DFT results

rhombohedral BaTiO₃, Bi-for-Ba substitution (BiBa), μi = μi(pure element) for every species; rev-vdW-DF2 with HSE06 band edges (remark: not checked against measurements); formation energy with Fermi level in mid gap 4.20 eV; most stable charge with Fermi level in mid gap 1 e